r2SCAN+U predicts that monoclinic MgMnV$_{2}$O$_{6}$ [Cm] has an effective electron mass in the b direction of 9.7 m_e and an electron effective mass along a direction 16° from [101] of 41 m_e.

r2SCAN+U predicts that rhombohedral Na$_{2}$Mn$_{3}$Cl$_{8}$ [R$\bar{3}$m] has an ab-plane effective electron mass of 2.0 m_e.

r2SCAN+rVV10 gives HfSnSe3 [P21/m] an effective electron mass in the b direction of 0.30 m_e, an electron effective mass m$_{e}$* at 10° from the (001) normal of 1.9 m_e and a m$_{e}$* at 10° from a of 3.2 m_e.

DFT-r2SCAN gives Sr5Cr2N6 [C2/c] an electron effective mass along a of 0.44 m_e, an electron effective mass perpendicular to the ab plane of 0.73 m_e and an effective electron mass in the b direction of 2.5 m_e.

r2SCAN+rVV10 predicts that triclinic C$_{16}$H$_{8}$O$_{3}$ [P$\bar{1}$] has an electron effective mass along a direction 4° from [1$\bar{1}$0] of 1.6 m_e, an electron effective mass along a direction 12° from [11$\bar{1}$] of 17 m_e and an electron effective mass along a direction 14° from [111] of 41 m_e.

DFT-r2SCAN gives monoclinic Na$_{3}$BP$_{2}$O$_{8}$ [C2/c] a m$_{n}$* at 17° to the bc-plane normal of 0.55 m_e, an effective electron mass in the b direction of 0.56 m_e and an effective electron mass at 17° to the c direction of 0.58 m_e.

r2SCAN+U gives Sr3Fe2IrO9 [P-3m1] an ab-plane effective electron mass of 0.99 m_e.

r2SCAN+U predicts that monoclinic Ce$_{2}$Si$_{2}$O$_{7}$ [P2$_{1}$/c] has an effective electron mass in the b direction of 22 m_e.

DFT-r2SCAN predicts that monoclinic Pb$_{2}$Zn$_{3}$(PO$_{4}$)$_{2}$(TeO$_{3}$)$_{2}$ [P2$_{1}$/c] has an electron effective mass along a direction 10° from [101] of 0.49 m_e, an effective electron mass in the b direction of 0.51 m_e and a m$_{n}$* at 29° to the bc-plane normal of 0.56 m_e.

DFT-r2SCAN predicts that orthorhombic CaTmCuSe$_{3}$ [Cmcm] has an electron effective mass along a of 0.34 m_e, an electron effective mass along c of 1.1 m_e and an effective electron mass in the b direction of 1.3 m_e.

DFT-r2SCAN gives monoclinic RbCO$_{3}$ [C2/c] an electron effective mass along a direction 17° from [101] of 2.5 m_e, an effective electron mass m*$_{e}$ (∥ [10$\bar{1}$]) of 12 m_e and an effective electron mass in the b direction of 29 m_e.

DFT-r2SCAN predicts that rhombohedral Sr$_{3}$CaPtO$_{6}$ [R$\bar{3}$c] has an ab-plane effective electron mass of 4.7 m_e and an electron effective mass along c of 3.8 m_e.

DFT-r2SCAN gives tetragonal CaZrO$_{3}$ [P4mm] an ab-plane effective electron mass of 0.50 m_e and an electron effective mass along c of 4.0 m_e.

r2SCAN+rVV10 gives monoclinic MgCd$_{2}$Cl$_{6}$ [C2/m] an electron effective mass m$_{e}$* at 23° from the (001) normal of 0.40 m_e, an effective electron mass in the b direction of 0.41 m_e and a m$_{e}$* at 23° from a of 0.53 m_e.

r2SCAN+U gives MnZrNbO6 [P42nm] an ab-plane effective electron mass of 30 m_e and an electron effective mass along c of 28 m_e.

r2SCAN+U predicts that double perovskite WCoCa2O6 has an effective electron mass in the b direction of 3.9 m_e, a m$_{n}$* at 22° to the bc-plane normal of 11 m_e and an effective electron mass at 22° to the c direction of 17 m_e.

r2SCAN+rVV10 predicts that Sb2Si3O9 [P63/m] has an ab-plane effective electron mass of 3.8 m_e and an electron effective mass along c of 0.73 m_e.

r2SCAN+rVV10 gives monoclinic K$_{3}$Ce$_{2}$HoS$_{6}$ [C2/m] an electron effective mass m$_{e}$* at 6° from the (001) normal of 0.95 m_e, an effective electron mass in the b direction of 1.1 m_e and a m$_{e}$* at 6° from a of 1.1 m_e.

DFT-r2SCAN gives trigonal Ba$_{6}$PtTi$_{5}$O$_{18}$ [P3m1] an ab-plane effective electron mass of 3.4 m_e and an electron effective mass along c of 20 m_e.

DFT-r2SCAN predicts that orthorhombic SrCrO$_{4}$ [Cmcm] has an electron effective mass along c of 1.6 m_e, an electron effective mass along a of 1.7 m_e and an effective electron mass in the b direction of 1.7 m_e.

r2SCAN+rVV10 gives orthorhombic SrYAuSe$_{3}$ [Cmcm] an electron effective mass along a of 0.38 m_e, an effective electron mass in the b direction of 0.58 m_e and an electron effective mass along c of 0.63 m_e.

DFT-r2SCAN gives hexagonal Cs$_{3}$Cr$_{2}$H$_{9}$ [P6$_{3}$/mmc] an ab-plane effective electron mass of 6.5 m_e and an electron effective mass along c of 4.8 m_e.

r2SCAN+U predicts that trigonal LiGaUCl$_{6}$ [P$\bar{3}$1c] has an ab-plane effective electron mass of 22 m_e and an electron effective mass along c of 37 m_e.

DFT-r2SCAN gives LiBe4P3 [R-3m] an ab-plane effective electron mass of 0.24 m_e.